Calculated properties

transfer of one hydrogen atom from HCOOH* to the surface, leaving COOH*, on Ru(0001) initially covered with 1.9 EtCp groups/nm², surface cell area 1.59 nm²
functional: rev-vdW-DF2
remark: this method missed its lab check on clean surfaces' barriers; any barrier to entering the layer is left out
E_TS − E(gas-phase reactant): -0.43 eV

reaction Mo((CH3)3CN)2(N(CH3)2)2* → Mo((CH3)3CN)2(N(CH3)2)* + N(CH3)2* on Mo(110) precovered with 9.1 O per nm², surface cell area 1.75 nm²
functional: rev-vdW-DF2
remark: this method missed its lab check on clean surfaces' barriers; the saddle has no imaginary mode on a rigid slab
E_TS − E(gas-phase reactant): -2.71 eV
ΔE_TS relative to the clean surface (gas-phase reference for both): 1.26 eV